First-principles data

Crystal	Symmetry	Functional	Result
RbPt4P	P4/mmm, tetragonal	r2SCAN meta-GGA	magnetic moment 0.00 μ_B/atom
Fe3Sn2F13	C2, monoclinic	DFT (PBE)	magnetic moment 0.00 μ_B/atom
PbAu2SeS	P2_12_12_1, orthorhombic	r2SCAN+rVV10	mean atomic volume 24.6 A^3/atom
NaSi2BO6	C2, monoclinic	HSE06 hybrid DFT	calculated VBM–CBM gap 7.40 eV